DFT results

| Formula | Symmetry | System | Theory | Remark | Engineering shear strain γm corresponding to the stress maximum [%] |
|---|---|---|---|---|---|
| orthorhombic hafnium(IV) oxide | Pca21 | polar orthorhombic, shortest axis b and longest a, shear system (001)[100], other five stress components relaxed | RPBE | not checked against measurements; the functionals may not fail in the same way | 3.5 |
| hexagonal boron nitride | P63mc | WZ, (0001)[1-100] shear loading, other σij = 0 | DFT-PBEsol | not checked against measurements; in r2SCAN an instability sets in before the peak; the crystal gives way abruptly | 29.8 |
| hexagonal indium monophosphide | P63mc | WZ, (10-10)[-12-10] shear loading, other σij = 0 | DFT-r2SCAN | not checked against measurements | 28 |
| cubic copper monoiodide | F-43m | under (111)[11-2] shear, all other stress components relaxed | DFT-PBEsol | not checked against measurements; another distortion may set in much earlier | 52.5 |